DFT results

- MgZnO2 (Imma): LDA configurational energy (R$\bar{3}$m ordering taken as zero) -2.103 meV atom⁻¹
- GaN$_2$Sc (No. 227): revPBE (remark: doubtful: it includes the strain energy of another functional's geometry) configurational energy (R$\bar{3}$m ordering taken as zero) 4.496 meV atom⁻¹
- CoRh (No. 74): GGA-PBE (remark: doubtful: it includes the strain energy of another functional's geometry) configurational energy (R$\bar{3}$m ordering taken as zero) 74.75 meV atom⁻¹
- AlMg (No. 74): PET-OMAD-S (machine-learned potential) configurational energy (R$\bar{3}$m ordering taken as zero) -14.73 meV atom⁻¹
- Mg2CdZnO4 (C2/m): GGA-PBEsol configurational energy (R$\bar{3}$m ordering taken as zero) 14.51 meV atom⁻¹
- AuPt (No. 227): PET-OMAD-S (machine-learned potential) configurational energy (R$\bar{3}$m ordering taken as zero) 3.850 meV atom⁻¹
- L10 NiPd: LDA (remark: doubtful: it includes the strain energy of another functional's geometry) configurational energy (R$\bar{3}$m ordering taken as zero) -37.25 meV atom⁻¹
- PbS$_2$Sn (No. 74): GGA-PBE (remark: doubtful: it includes the strain energy of another functional's geometry) configurational energy (R$\bar{3}$m ordering taken as zero) 0.135 meV atom⁻¹